Calculated properties

Ga₂Te₂Se in Cm; HSE06+D3(BJ) (remark: doubtful: it includes the strain energy of another functional's geometry); energy of mixing from Ga2Se3 and Ga2Te3 in the C2/m structure: 25.11 meV/atom
ordered Ga₂Te₂.₅Se₀.₅ in Cm; PET-OMAD-S+D3(BJ) (machine-learned potential) (remark: doubtful: the cell and its end members may not have kept one structure); energy of mixing from Ga2Se3 and Ga2Te3 in the C2/m structure: 15.75 meV/atom